Computed values

compound & theory & remark & E$_{seg}$ relative to the same defect in bulk NiSi (negative = bound) [eV] \\
\hline
diffusion of the interstitial H along the (011) twin boundary in MnP-type NiSi & r²SCAN & not checked against measurements & -0.12 \\